First-principles data

CaBe2Ge2-type CeNi₂As₂ / r2SCAN / rms displacement along one axis at 298 K (Ce): 0.077 Å / rms displacement along one axis at 298 K (Ni): 0.102 Å / rms displacement along one axis at 298 K (As): 0.081 Å
AgGeSiP₃ (Cm), calculated at 600 K / r2SCAN / cubic forces at classical thermal displacements percent of harmonic: 24 / four phonon percent of heat carrying phonons scattering: 18 / tunnelling percent of conductivity: 2
CaHgO2 (R-3m) / r2SCAN / formation energy: -1.92 eV per atom
Ba5Bi3O (I4/mcm) / r2SCAN+rVV10 (remark: without LO-TO splitting) / highest zone-center phonon frequency: 310 cm⁻¹
MgHgTe2 (I-42d), at 300 K / r2SCAN+rVV10 / frequency below which heat is carried in 100 nm grains (50%): 31 cm-1 / frequency below which heat is carried in 100 nm grains (90%): 79 cm-1
Cu₂InAlTe₄ (I4̄2m), calculated at 300 K / r2SCAN+rVV10 / median free path (heat carriers): 190 nm / median speed (heat carriers): 1.9 km/s / median lifetime (heat carriers): 93 ps
Sr4Al6WO16 (I-43m) / HSE06 / electronic permittivity: 2.53 / refractive index: 1.59 / birefringence: 0.000 / reflectance below the gap: 0.052 / electronic polarisability: 34.9 Å³ per formula unit
CuGaGeS₄ (I4̄), calculated at 300 K / r2SCAN / median free path (heat carriers): 140 nm / median speed (heat carriers): 2.7 km/s / median lifetime (heat carriers): 54 ps
LiBa4CuO4(CO3)2 (I-42m), electrons / HSE06 + spin-orbit coupling / highest power factor over relaxation time (300 K): 7.6 ×10¹⁰ W/(m K² s) / highest power factor over relaxation time (600 K): 14 ×10¹⁰ W/(m K² s) / highest power factor over relaxation time (900 K): 18 ×10¹⁰ W/(m K² s)
MgGaAlTe4 (I-4) / r2SCAN+rVV10 / volume: 32.0 Å³ per atom
Zr₃Al₄C₆ (R3̄m) / HSE06 + spin-orbit coupling / undoped conductivity over relaxation time (a, 300 K): 190 ×10¹⁸ per Ω m s / undoped conductivity over relaxation time (a, 600 K): 190 ×10¹⁸ per Ω m s / undoped conductivity over relaxation time (a, 900 K): 190 ×10¹⁸ per Ω m s / undoped conductivity over relaxation time (c, 300 K): 15 ×10¹⁸ per Ω m s / undoped conductivity over relaxation time (c, 600 K): 16 ×10¹⁸ per Ω m s / undoped conductivity over relaxation time (c, 900 K): 17 ×10¹⁸ per Ω m s
ScInF₆ (R3̄), CB electrons / HSE06 + spin-orbit coupling / highest power factor over relaxation time (with a coefficient of at least 100 microvolt per K, 600 K): 9.3 ×10¹⁰ W/(m K² s) / highest power factor over relaxation time (with a coefficient of at least 100 microvolt per K, 900 K): 25 ×10¹⁰ W/(m K² s)
Mg₃In₂S₆ (R3) / r2SCAN+rVV10 and r2SCAN / largest shear thickness coupling k2: 9.5 % / largest clamped film e31f: 0.57 C/m² / largest harvesting figure: 3.5 GPa
HgMoO4 (C2/c), at 600 K / r2SCAN / frequency below which heat is carried in 100 nm grains (50%): 52 cm-1 / frequency below which heat is carried in 100 nm grains (90%): 498 cm-1
IrSb2 (P21/c) / r2SCAN + spin-orbit coupling (remark: The undoped crystal's own electrons and holes change the coefficient by 10 μV/K or more up to 10¹⁸ per cm³ at 600 K and up to 10¹⁹ at 900 K, and the second set's often at heavier doping and lower temperature too. Those values hang on the gap, and on giving electrons and holes the same relaxation time. HSE06 gives these bands a gap of 0.81 eV) / undoped Seebeck coefficient (third, 300 K): 703 μV/K / undoped Seebeck coefficient (third, 600 K): 355 μV/K / undoped Seebeck coefficient (third, 900 K): 239 μV/K
LaMg₃As₃ (R3̄), calculated at 600 K / r2SCAN+rVV10 / lattice thermal conductivity: 2.1 W/(m K) / isotopically pure lattice thermal conductivity: 2.1 W/(m K) / lattice thermal conductivity in 100 nm grains: 1.5 W/(m K) / lattice thermal diffusivity: 1.3 mm²/s / isochoric heat capacity: 1.59 MJ/(m³ K) / heat capacity weighted anharmonic linewidth percent of frequency: 2.6